Relaxed structures from a DFT study of interstitial Mg in Al8SbAs7 (F-43m)

They can include metastable forms and reference structures, such as a clean host or a free molecule. Learned potentials proposed many of the starting structures, and made any amorphous part.

A periodic cell (Al64As56MgSb8, charge +2), relaxed in r2SCAN:
129
Lattice="-11.485 0 11.485 0 11.485 11.485 -11.485 11.485 0" pbc="T T T"
Sb -0.003 0.004 0.002
As -2.872 2.872 0.007
As -8.617 8.617 0.003
As -2.872 0.008 2.872
As -5.732 2.87 2.87
As -0.008 2.872 2.872
As -2.871 5.732 2.871
As -8.604 5.755 2.851
As -11.484 8.623 2.872
As -5.756 8.603 2.852
As -8.623 11.483 2.872
Al -4.311 4.311 4.311
Al -7.174 7.173 4.315
Al -10.056 10.056 4.31
Al -12.916 12.917 4.304
As -2.87 2.87 5.731
As -5.742 5.744 5.741
As -8.613 8.614 5.732
As -11.485 11.487 5.738
As -8.604 2.853 5.755
As -14.366 8.622 5.756
As -2.853 8.603 5.756
As -8.622 14.365 5.755
Al -7.172 4.316 7.171
Al -9.981 7.225 7.223
Al -4.315 7.173 7.173
Al -7.224 9.982 7.224
Al -12.913 10.057 7.158
Al -10.056 12.914 7.159
Al -15.735 12.979 7.215
Al -12.979 15.733 7.217
As -8.617 0.002 8.617
As -11.483 2.873 8.623
As -5.756 2.853 8.603
As -8.612 5.733 8.612
As -14.365 5.756 8.622
As -2.852 5.755 8.604
As -11.501 8.595 8.594
As -5.733 8.614 8.613
As -0.003 8.617 8.617
As -14.372 11.467 8.603
As -8.596 11.5 8.596
As -2.872 11.483 8.623
As -11.468 14.369 8.605
As -5.755 14.365 8.622
Al -9.889 9.888 9.888
Al -12.971 12.969 9.908
Al -15.793 15.793 9.918
Al -7.224 7.225 9.981
Al -15.809 10.046 10.047
Al -10.047 15.808 10.046
Al -10.054 4.312 10.054
Al -12.912 7.158 10.056
Al -4.311 10.055 10.055
Al -18.684 12.923 10.052
Al -7.159 12.914 10.055
Al -12.922 18.684 10.053
Sb -11.399 11.398 11.398
As -8.623 2.873 11.483
As -11.486 5.736 11.486
As -14.37 8.604 11.467
As -8.595 8.596 11.501
As -2.872 8.623 11.483
As -17.255 11.472 11.471
As -5.738 11.487 11.485
As -14.397 14.397 11.471
As -8.606 14.369 11.468
Sb -17.229 17.227 11.51
As -11.471 17.254 11.47
Al -12.917 4.304 12.917
Al -10.056 7.158 12.912
Al -18.684 10.053 12.922
Al -7.158 10.056 12.913
Al -15.942 12.929 12.929
Mg -12.938 12.936 12.937
Al -4.305 12.917 12.916
Al -12.93 15.943 12.929
Al -10.053 18.684 12.921
Al -15.734 7.216 12.979
Al -12.97 9.907 12.971
Al -21.487 12.981 12.98
Al -9.909 12.969 12.972
Al -18.754 15.741 12.981
Al -7.218 15.732 12.979
Al -15.743 18.754 12.98
Al -12.981 21.487 12.98
As -8.622 5.756 14.365
As -11.467 8.603 14.371
As -5.756 8.622 14.366
As -14.398 11.47 14.398
As -8.604 11.466 14.372
As -17.259 14.386 14.386
As -11.471 14.397 14.397
As -14.386 17.26 14.386
Al -12.979 7.216 15.734
Al -18.754 12.98 15.741
Al -7.216 12.979 15.735
Al -21.483 15.731 15.73
Al -12.979 18.754 15.742
Al -15.731 21.483 15.73
Al -15.793 9.916 15.792
Al -10.047 10.046 15.81
Al -15.814 15.814 15.814
Al -9.918 15.793 15.793
Al -18.663 18.663 15.799
Al -12.929 12.929 15.942
Sb -17.225 11.509 17.225
Sb -22.958 17.23 17.231
As -17.239 17.237 17.239
Sb -11.511 17.226 17.228
As -20.098 20.097 17.229
Sb -17.232 22.956 17.231
As -11.471 11.471 17.255
As -14.386 14.385 17.259
Al -12.922 10.053 18.684
Al -10.052 12.922 18.684
Al -18.664 15.796 18.664
Al -21.478 18.725 18.726
Al -15.799 18.663 18.663
Al -18.727 21.476 18.727
Al -15.741 12.98 18.753
Al -12.981 15.741 18.754
As -20.097 17.229 20.097
As -17.229 20.096 20.098
Al -12.981 12.981 21.486
Al -15.73 15.731 21.483
Al -18.726 18.726 21.479
Al -21.483 21.483 21.483
Sb -17.232 17.23 22.959

A periodic cell (Al64As56MgSb8), relaxed in r2SCAN:
129
Lattice="-11.485 0 11.485 0 11.485 11.485 -11.485 11.485 0" pbc="T T T"
Sb -5.745 5.742 0.003
As -8.618 8.61 0.008
As -0.013 2.866 2.876
As -2.868 5.741 2.875
As -5.744 8.617 2.875
As -8.619 11.471 2.877
Al -4.329 4.305 4.292
Al -7.182 7.158 4.288
Al -10.058 10.044 4.315
Al -12.924 12.91 4.314
As -2.891 2.86 5.732
As -5.777 5.713 5.687
As -14.358 8.609 5.749
As -8.622 8.593 5.733
As -11.489 11.479 5.742
Sb -0.029 5.745 5.752
Sb -5.742 11.456 5.753
As -8.617 14.351 5.752
Mg -4.106 7.38 6.899
Al -7.197 4.285 7.159
Al -10.014 7.237 7.237
Al -7.258 9.966 7.242
Al -12.918 10.051 7.175
Al -10.06 12.91 7.173
Al -15.734 12.957 7.238
Al -13.007 15.714 7.242
As -14.36 5.745 8.616
As -8.657 5.736 8.632
Al -5.587 5.898 8.565
As -17.226 8.61 8.616
As -11.498 8.615 8.619
As -0.018 8.611 8.611
As -14.355 11.472 8.617
As -8.616 11.489 8.607
As -2.876 11.466 8.61
As -17.235 14.311 8.636
As -11.483 14.355 8.605
As -5.75 14.352 8.614
As -8.618 17.22 8.614
As -5.778 8.607 8.658
As -14.362 17.195 8.661
Al -10.007 10.008 9.98
Al -12.965 12.966 9.979
Al -10.06 15.795 10.05
Al -10.088 4.3 10.065
Al -12.922 7.171 10.057
Al -7.345 7.29 10.088
Al -4.321 10.047 10.062
Al -15.801 10.051 10.057
Al -18.671 12.88 10.065
Al -7.176 12.912 10.051
Al -15.678 15.624 10.087
Al -12.921 18.65 10.063
As -8.628 2.856 11.476
As -11.495 5.741 11.497
As -14.358 8.614 11.481
As -2.876 8.608 11.484
As -8.667 8.672 11.55
As -17.23 11.475 11.498
Sb -11.479 11.495 11.487
As -5.742 11.485 11.485
As -8.615 14.357 11.47
As -2.875 14.352 11.49
Sb -17.241 17.21 11.527
As -11.485 17.228 11.486
Sb -11.49 22.964 11.488
As -14.297 14.304 11.552
Al -12.926 4.307 12.924
Al -10.058 7.167 12.921
Al -18.662 10.044 12.925
Al -7.166 10.077 12.939
Al -15.805 12.913 12.921
Al -4.313 12.909 12.914
Al -12.893 15.806 12.939
Al -10.061 18.657 12.915
Al -15.734 7.236 12.983
Al -12.977 9.995 12.97
Al -21.484 12.97 12.988
Al -9.984 12.987 12.979
Al -18.757 15.699 13.005
Al -7.241 15.729 12.975
Al -15.727 18.729 12.996
Al -12.983 21.47 12.985
As -11.44 8.63 14.321
As -14.34 11.533 14.319
As -5.736 14.346 14.339
As -8.624 17.233 14.338
As -8.627 5.742 14.367
As -5.754 8.612 14.362
As -8.608 11.495 14.361
As -2.876 11.484 14.358
As -17.23 14.343 14.366
As -11.477 14.362 14.36
As -14.359 17.217 14.362
As -11.485 20.093 14.359
Al -12.923 7.255 15.673
Al -15.714 10.05 15.669
Al -18.726 12.959 15.749
Al -7.23 12.987 15.73
Al -21.493 15.727 15.749
Al -9.986 15.74 15.727
Al -12.979 18.717 15.738
Al -15.736 21.474 15.738
Al -10.042 10.063 15.793
Al -12.908 12.93 15.793
Al -15.802 15.79 15.8
Al -18.665 18.654 15.802
As -14.144 8.829 17.027
As -8.622 8.609 17.224
As -11.443 11.529 17.218
Sb -5.755 11.479 17.228
As -14.362 14.35 17.224
As -8.624 14.35 17.22
As -17.23 17.224 17.229
Sb -11.49 17.216 17.228
Al -12.857 10.113 18.643
Al -10.039 12.931 18.66
Al -15.739 12.97 18.723
Al -12.986 15.727 18.725
Al -18.663 15.792 18.661
Al -21.486 18.717 18.724
Al -15.799 18.657 18.661
Al -18.729 21.469 18.726
As -8.627 11.48 20.099
As -11.49 14.344 20.099
Al -12.989 12.967 21.477
Al -15.737 15.73 21.478
Al -18.726 18.719 21.478
Al -21.485 21.464 21.478

A periodic cell (Al32As28MgSb4), relaxed in r2SCAN with forces of up to 0.11 eV/Å left:
65
Lattice="0 11.485 0 -11.485 0 0 0 0 11.485" pbc="T T T"
As -2.791 2.846 0.018
As -8.603 2.865 0.008
As -8.619 8.672 0.018
Al -4.312 1.415 1.369
Al -1.387 4.329 1.403
Al -10.052 7.155 1.37
Al -4.224 7.242 1.419
Al -1.473 9.994 1.415
Al -7.138 10.081 1.401
Al -9.983 1.485 1.479
Al -7.231 4.237 1.481
As -2.851 0.011 2.785
As -11.476 2.882 2.829
As -5.701 2.872 2.823
As -2.852 5.744 2.798
As -8.595 5.767 2.823
As -11.454 8.617 2.786
As -5.723 8.614 2.796
As -8.586 11.477 2.828
Al -1.421 1.425 4.239
Al -7.215 1.489 4.193
Al -9.978 4.253 4.193
Al -1.451 7.235 4.157
Al -10.042 10.049 4.241
Al -4.232 10.013 4.156
Al -4.284 4.332 4.254
Al -7.135 7.184 4.255
As -8.637 2.831 5.63
As -5.663 5.805 5.637
As -2.757 8.709 5.616
As -2.86 2.869 5.651
Sb -11.482 5.739 5.694
As -8.6 8.607 5.651
As -11.475 11.48 5.665
Sb -5.727 11.469 5.692
Al -4.188 7.283 6.925
Al -10.055 1.411 7.097
Al -1.386 10.081 7.124
Al -4.205 1.484 7.154
Al -1.517 4.237 7.17
Al -9.982 7.262 7.155
Al -7.231 9.95 7.169
Al -8.124 3.349 7.988
Mg -6.037 5.422 8.155
As -0.016 2.871 8.533
As -2.908 5.764 8.52
As -5.703 8.562 8.52
As -0.002 8.607 8.548
As -8.597 11.448 8.534
As -2.857 11.467 8.547
As -5.636 2.813 8.644
As -8.653 5.828 8.644
Al -1.485 1.484 9.926
Al -9.981 9.976 9.925
Al -7.236 1.446 9.998
Al -10.026 4.236 10.004
Al -4.121 4.184 10.023
Al -1.431 7.168 9.992
Al -7.278 7.343 10.022
Al -4.299 10.041 9.991
Sb -11.454 0.006 11.419
As -5.747 0 11.403
As -11.47 5.723 11.404
Sb -5.74 5.723 11.407
As -2.855 8.615 11.407

A periodic cell (Al32As28MgSb4), relaxed in r2SCAN:
65
Lattice="0 11.485 0 -11.485 0 0 0 0 11.485" pbc="T T T"
Sb -11.473 -0.001 0.045
As -2.865 2.872 0.066
As -11.467 5.773 0.06
Sb -5.748 5.766 0.055
As -5.776 11.464 0.089
Al -4.324 1.443 1.481
Al -10.005 1.521 1.544
Al -7.268 4.156 1.451
Al -1.431 4.323 1.472
Al -10.039 7.266 1.464
Al -4.144 7.282 1.462
Al -7.274 10.02 1.497
Al -1.516 10.018 1.542
As -8.661 5.67 2.826
As -2.882 0.029 2.923
As -8.631 0.056 2.937
As -0.017 2.889 2.918
As -2.894 5.721 2.94
As -5.652 8.649 2.861
As -0.032 8.645 2.92
As -5.711 2.926 2.952
Mg -6.139 6.112 3.459
Al -8.16 8.163 3.464
Al -7.243 1.535 4.3
Al -9.996 4.233 4.318
Al -1.515 7.257 4.289
Al -4.218 10.001 4.326
Al -1.392 1.402 4.352
Al -10.069 10.082 4.38
Al -4.173 4.203 4.516
As -11.478 0.013 5.811
Sb -5.736 0.025 5.777
As -2.763 2.779 5.848
As -8.603 2.889 5.815
Sb -0.006 5.756 5.773
As -2.859 8.623 5.815
As -8.624 8.659 5.83
As -5.62 5.635 5.876
Al -10.046 1.448 7.231
Al -7.135 4.286 7.233
Al -4.273 7.154 7.226
Al -1.43 10.062 7.234
Al -4.243 1.481 7.315
Al -1.46 4.256 7.31
Al -9.981 7.237 7.266
Al -7.215 10.004 7.282
As -8.596 0.017 8.641
As -8.596 5.726 8.634
As -5.706 8.617 8.643
As -0.001 8.612 8.635
As -11.461 2.88 8.681
As -5.733 2.858 8.698
As -2.849 5.748 8.685
As -2.867 11.478 8.684
Al -1.485 1.499 10.05
Al -7.237 7.248 9.986
Al -9.999 10.008 9.983
Al -7.153 1.394 10.094
Al -4.232 4.246 10.057
Al -10.05 4.336 10.094
Al -1.395 7.166 10.081
Al -4.33 10.069 10.108
As -8.624 8.623 11.443
As -8.63 2.825 11.464
As -2.819 8.647 11.462

A periodic cell (Al32As28MgSb4), relaxed in r2SCAN:
65
Lattice="0 11.485 0 -11.485 0 0 0 0 11.485" pbc="T T T"
As -8.597 2.841 0.006
As -11.456 5.704 0.02
Sb -5.702 5.706 0.015
As -8.577 8.575 0.019
As -2.833 8.527 0.056
Sb -11.406 11.436 0.063
Al -4.283 1.399 1.4
Al -1.403 4.266 1.432
Al -10.025 7.14 1.446
Al -7.136 10.013 1.419
Al -9.943 1.46 1.522
Al -7.22 4.222 1.488
Al -4.215 7.176 1.527
Al -1.461 9.946 1.51
As -5.718 2.822 2.836
As -11.457 2.838 2.87
As -8.578 5.726 2.884
As -2.827 5.698 2.881
As -11.452 8.571 2.889
As -5.704 8.59 2.863
As -8.596 11.405 2.861
As -2.837 11.475 2.859
Al -7.245 1.406 4.21
Al -9.98 4.226 4.246
Al -4.19 9.957 4.227
Al -1.399 1.404 4.314
Al -4.303 4.33 4.293
Al -7.158 7.198 4.315
Al -1.457 7.193 4.264
Al -10.043 10.009 4.328
As -8.605 2.84 5.747
As -2.831 2.85 5.726
As -2.821 8.592 5.745
As -11.462 11.448 5.748
Sb -11.454 5.706 5.762
As -5.73 5.805 5.758
As -8.601 8.595 5.757
Sb -5.7 11.407 5.755
Al -5.546 2.661 5.951
Al -10.053 1.405 7.183
Al -1.477 4.221 7.245
Al -7.215 4.378 7.193
Al -4.285 7.197 7.186
Al -1.331 9.954 7.194
Al -9.952 7.191 7.251
Al -7.232 9.963 7.269
Mg -3.955 1.241 7.531
As -11.468 2.841 8.631
As -5.764 2.888 8.621
As -2.847 5.739 8.61
As -11.417 8.538 8.636
As -5.71 8.601 8.643
As -8.604 11.471 8.625
As -8.608 5.735 8.667
As -2.619 11.189 8.844
Al -4.217 4.235 9.985
Al -7.196 7.212 10.02
Al -9.956 9.95 10.01
Al -7.161 1.41 10.06
Al -1.402 1.426 10.057
Al -10.045 4.271 10.076
Al -1.397 7.132 10.074
Al -4.268 9.95 10.134
As -2.834 2.84 11.47
As -5.711 11.45 11.47

A periodic cell (Al32As28MgSb4, charge +2), relaxed in HSE06:
65
Lattice="0 11.485 0 -11.485 0 0 0 0 11.485" pbc="T T T"
As -2.927 2.907 0.005
Sb -5.756 5.738 0.024
As -8.615 8.595 0.025
As -2.902 8.609 0.002
As -5.783 11.468 0.005
Al -10.073 7.18 1.448
Al -4.465 1.436 1.463
Mg -1.474 1.44 1.471
Al -9.935 1.486 1.497
Al -7.26 4.254 1.505
Al -1.459 4.444 1.456
Al -4.276 7.239 1.508
Al -1.506 9.92 1.503
Al -7.202 10.049 1.451
As -5.785 2.893 2.914
As -0.008 2.907 2.925
As -8.626 5.759 2.871
As -2.916 5.762 2.913
As -5.784 8.6 2.876
As -0.004 8.609 2.899
As -8.632 11.467 2.899
As -2.941 11.461 2.939
Al -7.265 1.485 4.272
Al -9.941 4.301 4.317
Al -4.345 4.32 4.342
Al -7.199 7.169 4.337
Al -1.511 7.24 4.273
Al -4.334 9.908 4.331
Al -10.07 10.045 4.337
Al -1.466 1.436 4.462
Sb -5.763 0.008 5.76
As -8.626 2.858 5.775
As -2.916 2.893 5.783
As -5.768 5.745 5.765
Sb -0.027 5.738 5.754
As -8.633 8.611 5.753
As -2.879 8.601 5.782
As -0.007 11.468 5.781
Al -10.072 1.43 7.195
Al -7.195 4.313 7.192
Al -10.005 7.221 7.239
Al -4.34 7.169 7.196
Al -7.246 9.979 7.243
Al -1.454 10.049 7.199
Al -4.275 1.484 7.262
Al -1.508 4.254 7.257
As -8.614 0.014 8.612
As -11.483 2.886 8.623
As -5.777 2.858 8.623
As -8.628 5.738 8.625
As -2.874 5.76 8.623
As -5.755 8.611 8.63
As -0.028 8.595 8.612
As -2.901 11.467 8.63
Al -1.5 1.486 9.932
Al -4.32 4.301 9.938
Al -9.913 9.894 9.91
Al -7.242 7.221 10.002
Al -7.197 1.43 10.07
Al -10.064 4.321 10.061
Al -1.451 7.18 10.07
Al -4.34 10.045 10.067
Sb -11.418 11.403 11.416
As -8.626 2.886 11.48
As -0.001 5.763 11.484

A periodic cell (Al32As28MgSb4, charge +1, net moment 1 μB), relaxed in HSE06 with forces of up to 0.10 eV/Å left:
65
Lattice="0 11.485 0 -11.485 0 0 0 0 11.485" pbc="T T T"
As -2.88 2.858 0.024
As -0.005 5.732 0.015
As -8.624 8.602 0.024
As -5.748 11.477 0.015
Al -4.318 1.416 1.443
Al -7.362 4.12 1.393
Al -1.437 4.294 1.434
Al -10.066 7.163 1.443
Al -4.143 7.339 1.374
Al -7.187 10.044 1.433
Al -10.015 1.466 1.517
Al -1.477 10.005 1.528
As -5.741 2.892 2.887
As -0.011 2.87 2.875
As -8.589 5.741 2.887
Mg -5.749 5.733 2.881
As -2.909 5.721 2.879
As -5.761 8.573 2.879
As 0 8.595 2.883
As -8.611 11.47 2.875
As -2.886 11.482 2.883
Al -1.403 1.386 4.303
Al -7.257 1.489 4.261
Al -9.992 4.224 4.261
Al -1.517 7.236 4.257
Al -4.245 9.965 4.257
Al -10.096 10.078 4.304
Al -4.197 4.163 4.455
Al -7.318 7.284 4.455
As -5.75 5.732 5.73
Sb -0.01 5.736 5.731
Sb -5.745 11.472 5.731
As -2.78 2.783 5.826
As -8.62 2.861 5.765
As -2.882 8.6 5.766
As -8.699 8.701 5.827
As -0.007 11.474 5.764
Al -10.064 1.418 7.19
Al -7.187 4.294 7.187
Al -4.317 7.164 7.194
Al -1.441 10.041 7.185
Al -4.266 1.456 7.27
Al -1.466 4.254 7.287
Al -10.026 7.216 7.27
Al -7.228 10.015 7.287
As -8.632 -0.001 8.629
As -11.483 2.849 8.629
As -5.754 2.862 8.617
As -8.618 5.728 8.617
As -2.881 5.744 8.627
As -5.737 8.601 8.626
As -0.016 8.611 8.621
As -2.871 11.465 8.621
Al -7.169 1.389 10.03
Al -1.51 1.484 9.998
Al -4.236 4.213 9.985
Al -10.092 4.313 10.03
Al -1.409 7.146 10.036
Al -7.268 7.246 9.986
Al -9.997 9.972 9.999
Al -4.336 10.072 10.036
As -8.692 2.789 11.397
As -2.796 8.686 11.406
Sb -5.753 5.727 11.467
Sb -0.005 11.476 11.483

A periodic cell (Al32As28MgSb4), relaxed in HSE06:
65
Lattice="0 11.485 0 -11.485 0 0 0 0 11.485" pbc="T T T"
As -2.75 2.833 0.033
As -8.626 8.71 0.032
Al -4.27 1.445 1.395
Al -1.362 4.343 1.424
Al -10.014 7.19 1.394
Al -7.117 10.098 1.423
Al -9.949 1.512 1.46
Al -7.22 4.24 1.466
Al -4.194 7.266 1.478
Al -1.448 10.012 1.454
As -8.567 0.023 2.839
As -2.813 0.065 2.797
As -11.438 2.893 2.84
As -5.692 2.875 2.818
As -8.585 5.769 2.819
As -2.821 5.761 2.846
As -11.395 8.648 2.797
As -5.699 8.639 2.846
Al -7.183 1.497 4.214
Al -9.964 4.278 4.214
Al -1.386 7.273 4.155
Al -4.188 10.074 4.156
Al -1.385 1.458 4.273
Al -4.289 4.319 4.258
Al -7.141 7.171 4.259
Al -10.002 10.075 4.273
As -2.605 8.855 5.5
As -11.398 0.062 5.693
As -8.591 2.869 5.675
As -2.845 2.881 5.693
As -5.741 5.72 5.66
Sb -11.471 5.757 5.716
As -8.58 8.615 5.694
Sb -5.704 11.475 5.716
Mg -4.055 7.401 6.867
Al -9.999 1.461 7.134
Al -7.177 4.284 7.097
Al -1.324 10.136 7.123
Al -4.205 1.484 7.197
Al -1.474 4.245 7.208
Al -9.977 7.255 7.197
Al -7.214 9.986 7.208
Al -5.548 5.909 8.532
As -8.576 0.027 8.564
As -11.433 2.885 8.564
As -5.694 2.872 8.583
As -2.828 5.718 8.632
As -8.589 5.766 8.583
As -11.463 8.636 8.576
As -5.74 8.632 8.63
As -2.824 11.483 8.575
Al -1.43 1.489 9.944
Al -9.971 10.03 9.944
Al -7.133 1.428 10.016
Al -10.032 4.327 10.015
Al -1.392 7.18 10.029
Al -4.281 10.068 10.028
Al -4.135 4.156 10.066
Al -7.303 7.326 10.063
As -8.579 2.882 11.426
As -2.829 8.631 11.445
Sb -11.439 0.021 11.453
As -5.691 0.025 11.454
As -11.435 5.769 11.454
Sb -5.704 5.757 11.479

A periodic cell (Al32As28MgSb4, charge +2), relaxed in DD-RSH-CAM:
65
Lattice="0 11.485 0 -11.485 0 0 0 0 11.485" pbc="T T T"
As -2.928 2.907 0.005
Sb -5.756 5.737 0.025
As -8.614 8.595 0.026
As -2.902 8.61 0.002
As -5.783 11.468 0.005
Al -10.074 7.181 1.448
Al -4.463 1.436 1.463
Mg -1.474 1.439 1.471
Al -9.937 1.487 1.497
Al -7.26 4.254 1.506
Al -1.459 4.441 1.456
Al -4.275 7.24 1.509
Al -1.507 9.922 1.504
Al -7.203 10.049 1.451
As -5.785 2.893 2.914
As -0.008 2.907 2.925
As -8.626 5.76 2.87
As -2.916 5.762 2.913
As -5.785 8.6 2.876
As -0.004 8.61 2.899
As -8.633 11.467 2.898
As -2.942 11.461 2.94
Al -7.265 1.485 4.272
Al -9.94 4.3 4.316
Al -4.345 4.32 4.342
Al -7.2 7.169 4.338
Al -1.511 7.24 4.272
Al -4.334 9.907 4.331
Al -10.07 10.045 4.337
Al -1.466 1.436 4.46
Sb -5.763 0.008 5.76
As -8.625 2.858 5.775
As -2.916 2.894 5.782
As -5.768 5.746 5.765
Sb -0.027 5.737 5.753
As -8.633 8.611 5.752
As -2.878 8.6 5.782
As -0.007 11.468 5.78
Al -10.073 1.43 7.195
Al -7.195 4.313 7.192
Al -10.005 7.221 7.239
Al -4.34 7.169 7.197
Al -7.246 9.979 7.243
Al -1.454 10.049 7.2
Al -4.274 1.485 7.262
Al -1.509 4.254 7.258
As -8.614 0.015 8.611
As -11.483 2.886 8.624
As -5.778 2.858 8.623
As -8.628 5.738 8.625
As -2.873 5.76 8.623
As -5.755 8.611 8.63
As -0.029 8.595 8.612
As -2.901 11.467 8.631
Al -1.5 1.487 9.934
Al -4.319 4.3 9.937
Al -9.911 9.893 9.908
Al -7.242 7.221 10.002
Al -7.197 1.43 10.07
Al -10.064 4.321 10.061
Al -1.451 7.18 10.071
Al -4.34 10.045 10.068
Sb -11.417 11.402 11.414
As -8.627 2.886 11.48
As -0.002 5.763 11.484

A periodic cell (Al32As28MgSb4, charge +1, net moment 1 μB), relaxed in DD-RSH-CAM with forces of up to 0.10 eV/Å left:
65
Lattice="0 11.485 0 -11.485 0 0 0 0 11.485" pbc="T T T"
As -2.879 2.858 0.024
As -0.005 5.732 0.016
As -8.624 8.602 0.024
As -5.748 11.477 0.016
Al -4.319 1.417 1.444
Al -7.362 4.12 1.393
Al -1.438 4.294 1.435
Al -10.064 7.162 1.443
Al -4.143 7.339 1.374
Al -7.187 10.043 1.434
Al -10.015 1.466 1.518
Al -1.477 10.005 1.529
As -5.741 2.894 2.887
As -0.011 2.871 2.875
As -8.588 5.741 2.888
Mg -5.749 5.733 2.88
As -2.91 5.721 2.879
As -5.761 8.572 2.879
As 0.001 8.594 2.883
As -8.61 11.47 2.875
As -2.887 11.482 2.883
Al -1.403 1.386 4.303
Al -7.257 1.49 4.26
Al -9.991 4.224 4.26
Al -1.518 7.236 4.257
Al -4.245 9.963 4.257
Al -10.096 10.078 4.303
Al -4.197 4.163 4.455
Al -7.318 7.284 4.455
As -5.75 5.731 5.728
Sb -0.01 5.736 5.729
Sb -5.745 11.471 5.73
As -2.779 2.783 5.827
As -8.621 2.86 5.765
As -2.882 8.6 5.766
As -8.699 8.702 5.827
As -0.007 11.474 5.764
Al -10.064 1.418 7.19
Al -7.187 4.294 7.186
Al -4.318 7.163 7.192
Al -1.441 10.04 7.185
Al -4.266 1.456 7.27
Al -1.466 4.254 7.287
Al -10.025 7.215 7.27
Al -7.228 10.015 7.287
As -8.632 -0.001 8.629
As -11.483 2.85 8.629
As -5.754 2.864 8.617
As -8.617 5.728 8.617
As -2.881 5.745 8.627
As -5.737 8.6 8.626
As -0.016 8.61 8.621
As -2.872 11.465 8.621
Al -7.169 1.39 10.031
Al -1.511 1.484 9.998
Al -4.236 4.213 9.986
Al -10.091 4.313 10.03
Al -1.409 7.145 10.036
Al -7.268 7.246 9.986
Al -9.997 9.971 9.998
Al -4.337 10.072 10.036
As -8.693 2.789 11.396
As -2.795 8.687 11.406
Sb -5.754 5.727 11.468
Sb -0.005 11.476 11.483

A periodic cell (Al32As28MgSb4), relaxed in DD-RSH-CAM:
65
Lattice="0 11.485 0 -11.485 0 0 0 0 11.485" pbc="T T T"
As -2.748 2.832 0.034
As -8.627 8.712 0.033
Al -4.27 1.445 1.394
Al -1.362 4.344 1.424
Al -10.014 7.19 1.394
Al -7.117 10.098 1.423
Al -9.948 1.512 1.46
Al -7.22 4.24 1.466
Al -4.194 7.266 1.478
Al -1.449 10.011 1.455
As -8.568 0.023 2.839
As -2.813 0.065 2.798
As -11.438 2.893 2.839
As -5.691 2.876 2.818
As -8.584 5.769 2.819
As -2.822 5.761 2.846
As -11.395 8.647 2.797
As -5.7 8.639 2.846
Al -7.182 1.497 4.212
Al -9.965 4.278 4.213
Al -1.386 7.272 4.155
Al -4.189 10.074 4.156
Al -1.385 1.457 4.274
Al -4.29 4.32 4.261
Al -7.141 7.171 4.261
Al -10.003 10.075 4.273
As -2.606 8.855 5.501
As -11.398 0.062 5.693
As -8.594 2.867 5.672
As -2.845 2.881 5.693
As -5.74 5.72 5.665
Sb -11.471 5.757 5.717
As -8.579 8.615 5.693
Sb -5.704 11.475 5.717
Mg -4.056 7.401 6.869
Al -10 1.46 7.134
Al -7.18 4.28 7.093
Al -1.324 10.136 7.124
Al -4.206 1.486 7.198
Al -1.476 4.245 7.209
Al -9.975 7.255 7.198
Al -7.214 9.985 7.209
Al -5.55 5.907 8.533
As -8.574 0.027 8.564
As -11.433 2.886 8.564
As -5.695 2.878 8.582
As -2.831 5.72 8.631
As -8.583 5.766 8.582
As -11.462 8.636 8.575
As -5.739 8.629 8.629
As -2.825 11.483 8.575
Al -1.43 1.49 9.943
Al -9.971 10.03 9.943
Al -7.133 1.43 10.015
Al -10.03 4.328 10.014
Al -1.393 7.18 10.028
Al -4.281 10.067 10.027
Al -4.132 4.156 10.066
Al -7.303 7.328 10.064
As -8.579 2.882 11.426
As -2.829 8.631 11.444
Sb -11.44 0.021 11.453
As -5.691 0.025 11.453
As -11.435 5.77 11.453
Sb -5.704 5.757 11.476

A periodic cell (Al32As28MgSb4, charge +1, net moment 1 μB), relaxed in DD-RSH-CAM:
65
Lattice="0 11.485 0 -11.485 0 0 0 0 11.485" pbc="T T T"
As -8.628 2.856 0.001
As -2.877 2.864 0.007
Sb -5.735 5.733 0.002
As -0.016 5.734 0.007
As -8.622 8.608 0.013
As -2.883 8.599 0.005
As -5.755 11.474 0.008
Sb 0 11.478 0.004
Al -4.309 1.393 1.413
Al -1.436 4.288 1.44
Al -10.035 7.147 1.413
Al -7.188 10.043 1.438
Al -10.001 1.475 1.498
Al -7.277 4.258 1.461
Al -4.271 7.231 1.506
Al -1.515 10.011 1.471
As -5.831 2.791 2.791
As -11.408 8.684 2.798
As -0.015 2.852 2.874
As -8.625 5.737 2.88
As -2.881 5.729 2.905
As -5.765 8.604 2.877
As -8.622 11.469 2.872
As -2.883 11.476 2.883
Al -1.367 7.333 4.147
Al -9.99 4.214 4.239
Al -4.451 4.166 4.199
Al -7.263 1.448 4.27
Al -1.443 1.417 4.314
Al -7.198 7.169 4.312
Al -4.27 9.976 4.25
Al -10.034 10.069 4.334
As -8.614 2.86 5.749
As -2.888 2.889 5.745
As -5.734 5.734 5.748
Mg -2.875 5.732 5.749
As -8.626 8.602 5.744
Sb -5.734 11.479 5.749
As -0.016 11.473 5.749
Sb -11.463 5.726 5.757
As -2.881 8.576 5.752
Al -10.03 1.391 7.169
Al -7.189 4.29 7.192
Al -7.277 10.021 7.223
Al -1.437 10.042 7.193
Al -4.268 1.485 7.258
Al -9.989 7.242 7.268
Al -4.451 7.282 7.315
Al -1.39 4.123 7.359
As -5.768 2.855 8.627
As -8.614 5.731 8.622
As -2.888 5.737 8.592
As -0.015 8.608 8.628
As -8.629 11.48 8.626
As -2.876 11.475 8.618
As -11.397 2.792 8.688
As -5.831 8.691 8.689
Al -1.505 1.464 10.018
Al -4.268 4.224 9.996
Al -7.262 7.212 10.032
Al -10.001 9.983 10.007
Al -7.196 1.413 10.068
Al -10.031 4.311 10.09
Al -1.443 7.168 10.063
Al -4.309 10.068 10.088
